compound; method; remark; result
GaAs/In₀.₃₁₂₅Al₀.₂₅Ga₀.₄₃₇₅As₀.₁₈₇₅P₀.₈₁₂₅ heterostructure, coherently strained to (001)-oriented GaAs; HSE06+SOC; -; "electron barrier from the first layer into the second 0.278 eV; hole barrier from the first layer into the second 0.476 eV; calculated first layer's gap 1.30 eV; calculated second layer's gap 2.06 eV"
β-(Al₀.₁₂₅Ga₀.₈₇₅)₂O₃/β-(Al₀.₆₂₅Ga₀.₃₇₅)₂O₃ heterostructure, coherently strained to (2̄01)-oriented β-AlGaO₃; a dielectric-dependent hybrid+SOC; -; "electron barrier from the first layer into the second 0.904 eV; calculated first layer's gap 5.46 eV; calculated second layer's gap 6.65 eV"
SiSn (Sn content 9.375%)/SiGe (Ge content 50%) heterostructure, coherently strained to (001)-oriented Si₀.₅Ge₀.₅; HSE06+SOC; -; "electron barrier from the first layer into the second 0.250 eV; hole barrier from the first layer into the second -0.121 eV; calculated first layer's gap 0.839 eV; calculated second layer's gap 0.968 eV"
KTaO₃/KTa₀.₂₅Nb₀.₇₅O₃ heterostructure, coherently strained to (001)-oriented KTa₀.₂₅Nb₀.₇₅O₃; a dielectric-dependent hybrid+SOC; this method failed a lab check: barrier for electrons; electron barrier from the first layer into the second -0.592 eV
Zn0.375Cd0.625Se/Cd0.0625Mg0.9375S0.4375Se0.5625 on InP(001); HSE06+SOC; -; "electron barrier from the first layer into the second 0.992 eV; hole barrier from the first layer into the second 0.959 eV; calculated first layer's gap 1.62 eV; calculated second layer's gap 3.57 eV"
GaSb/GaAsSb (Sb content 75%) heterostructure, coherently strained to (001)-oriented GaAs₀.₂₅Sb₀.₇₅; HSE06+SOC; -; "electron barrier from the first layer into the second -0.309 eV; hole barrier from the first layer into the second 0.174 eV; calculated first layer's gap 0.679 eV; calculated second layer's gap 0.544 eV"
ZnCdSe (Zn content 56.25%)/MgSe heterostructure, coherently strained to (001)-oriented InP; HSE06+SOC; -; "electron barrier from the first layer into the second 0.884 eV; hole barrier from the first layer into the second 0.864 eV; calculated first layer's gap 1.78 eV; calculated second layer's gap 3.52 eV"
AlAs0.1875Sb0.8125/InAs on GaSb(001); HSE06+SOC; -; "electron barrier from the first layer into the second -1.29 eV; hole barrier from the first layer into the second 0.110 eV; calculated first layer's gap 1.44 eV; calculated second layer's gap 0.263 eV"
GaSb/In₀.₅₆₂₅Al₀.₄₃₇₅As₀.₇₅Sb₀.₂₅ heterostructure, coherently strained to (001)-oriented GaSb; HSE06+SOC; -; "electron barrier from the first layer into the second -0.323 eV; hole barrier from the first layer into the second 0.549 eV; calculated first layer's gap 0.589 eV; calculated second layer's gap 0.816 eV"
In0.625Al0.375P/GaAs0.9375P0.0625 on GaAs(001); HSE06+SOC; -; "electron barrier from the first layer into the second -0.251 eV; hole barrier from the first layer into the second -0.580 eV; calculated first layer's gap 2.19 eV; calculated second layer's gap 1.35 eV"
InGaN (In content 12.5%)/AlGaN (Al content 31.25%) heterostructure, coherently strained to (0001)-oriented GaN; HSE06+SOC; -; "electron barrier from the first layer into the second 0.679 eV; calculated first layer's gap 2.75 eV; calculated second layer's gap 3.80 eV"
KTaO₃/BaTiO₃ heterostructure, coherently strained to (001)-oriented BaTiO₃; a dielectric-dependent hybrid+SOC; this method failed a lab check: barrier for electrons; electron barrier from the first layer into the second -0.168 eV